DFT results

the reaction HCOOH* → HCO* + OH* on Ru(0001) precovered with 5.9 Cl per nm², 1.02 nm² cell / r2SCAN+rVV10//rev-vdW-DF2 (remark: the same calculation in rev-vdW-DF2 missed its lab check on clean surfaces' barriers; the barrier may be too high, as the path starts above the reactants' lowest state) / energy barrier for the surface reaction from the adsorbed initial state: 0.95 eV / transition-state energy relative to the separately adsorbed products: 0.81 eV / ΔETS relative to the clean surface (gas-phase reference for both): 0.71 eV